Computed values

r2SCAN on HSE06 geometries run on diamond (carbon), substitutional vanadium impurity, charge 0, spin 1/2, about D2d symmetry, nucleus: C with 4 C at 1.53 to 1.55 Å, 3.92 Å from the atom with the most spin, mean of 4 alike (remark: in a test radical the isotropic part was over 25% off the all-electron value) finished: isotropic ¹³C hyperfine coupling constant = -1.22 MHz, b(¹³C) (where A∥ = a + 2b) = 0.15 MHz
DFT-HSE06 run on 4H-silicon carbide, Agᵢ center, 4H polytype, charge 0, spin 1/2, about Cs symmetry, nucleus: C with 4 Si at 1.88 to 1.90 Å, 2.88 Å from the atom with the most spin, mean of 2 alike (remark: this charge is never the stable one) finished: isotropic ¹³C hyperfine coupling constant = 15.7 MHz, b(¹³C) (where A∥ = a + 2b) = 3.03 MHz, Voronoi spin population of the atom = 0.036 electrons, s-orbital spin population in the atom's PAW sphere = 0.003 electrons, p-orbital spin population in the atom's PAW sphere = 0.013 electrons